Calculated properties

eulytite-type bismuth orthogermanate by PBE => elastic constant C33 100 GPa, elastic constant C44 38.3 GPa, elastic constant C66 38.3 GPa [experimental value: C44 43.6 GPa (single crystal, 298 K)]